Computed values

Q: What does DFT (r2SCAN) give for a carbon vacancy close to the interface between a SiO2 overlayer and 4H-SiC(1-100) (5.6 Å into the 4H-SiC from interface 1, at a site bonded to 4 Si) (remark: one site in one model; the same calculation in HSE06 missed its lab check)?
A: The transition level above valence band of 4H-SiC (-1/-2) is 2.37 eV.